Computed values

Formula  Symmetry  System  Method  CBM depth below vacuum [eV]
Ba3MoO6  C2/m  (11-1) slab, terminated by O over Ba, from the bulk band edges  r2SCAN  1.6
La3MoN5  I4/mcm  (101) slab, terminated by a half-occupied layer of N over La, from the bulk band edges  r2SCAN  2.9
MgAs2  I4122  (211) surface, ending in half a plane of As over MgAs, from the bulk band edges  r2SCAN  3.9
MgIn2F4  C2/c  (110) slab, terminated by In over F, from the bulk band edges  r2SCAN  2.7
Ba2NiF6  I4/mmm  (001) slab, terminated by F over Ba, from the bulk band edges  r2SCAN+U  1.7
Sr3In2O6  I4/mmm  (101) slab, terminated by InO over O, from the bulk band edges  HSE06  2.7
NH4In(HPO3)2  P6_3mc  (10-10) slab, terminated by a half-occupied layer of H2P2 over O, from the bulk band edges  HSE06  1.3
Cu2Ga2Te3S  C2  (20-1) slab, terminated by Cu over S, from the bulk band edges  HSE06  3.9
simmonsite Na2LiAlF6  -  (10-1) slab, terminated by F over F, from the bulk band edges  r2SCAN  0.8
CrOBr  Pmmn  (001) slab, terminated by Br over Cr, from the bulk band edges  r2SCAN+U+rVV10  4.7
ordered Sn0.5Si0.5F3  Fm-3m  (111) slab, terminated by a half-occupied layer of Sn over 3 F, from the bulk band edges  r2SCAN  2.2
ordered MgSe0.5S0.5  P3m1  (10-10) slab, terminated by MgS over MgSe, from the bulk band edges  r2SCAN  2.7
Ag2GaAlO4  P-3m1  (10-11) slab, terminated by a half-occupied layer of Ga over O, from the bulk band edges  HSE06  3.1
InAl2N3  Cmc2_1  (310) slab, terminated by InAlN2 over Al, from the bulk band edges  r2SCAN  3.2
ordered Hg0.125Cd0.875Te  F-43m  (110) slab, terminated by a half-occupied layer of Cd4Te4 over HgCd3Te4, from the bulk band edges  r2SCAN+rVV10  4.7
BiSbSe3  Pnma  (103) slab, terminated by Se (out of BiSbSe) over Sb, Se, Bi, Se and Se, from the bulk band edges  r2SCAN+rVV10  4.3
Zn2SnGeP4  I-4  (101) slab, terminated by a half-occupied layer of P over Zn, from the bulk band edges  r2SCAN  3.5
TaNiGa  F-43m  (100) slab, terminated by TaGa over Ni, from the bulk band edges  HSE06  4.3
orthorhombic Ca2Ge  -  (100) slab, terminated by Ca over Ca and 2 Ge, from the bulk band edges  r2SCAN  1.8
Pb3SnTe4  Pm-3m  (210) slab, terminated by a half-occupied layer of Pb2Te2 over PbSnTe2, from the bulk band edges  r2SCAN+rVV10  3.9
Bi4GeS7  Cm  (010) slab, terminated by Bi4GeS7 over Bi4GeS7, from the bulk band edges  r2SCAN+rVV10  4.0
Sr3AlSb3  Cmce  (201) surface, ending in Sr over Sb, Sr, Sb, Al, Sr, Sb and Sr, from the bulk band edges  HSE06  2.7
Ca2Ga2O5  Ima2  (010) slab, terminated by a half-occupied layer of O over O, from the bulk band edges  r2SCAN  3.5
MgZnSnF6  P312  (10-11) slab, terminated by F over F and Mg, from the bulk band edges  r2SCAN  2.9